Simulation summary

When the gas-phase protolysis Hf(CH3O)3(NH2) + NH3 → Hf(CH3O)2(NH2)2 + CH3OH is calculated with ωB97X-D3(BJ), the r(Hf–N) for the bond formed in the first product is 2.06 Å, the Hf–N Mayer bond order in the first product (new bond) is 1.05, the partial atomic charge (Hirshfeld) on Hf in product 1 is 0.82 e, the r_H–O (new bond in product 2) is 0.96 Å and the H–O Mayer bond order in the second product (new bond) is 0.98.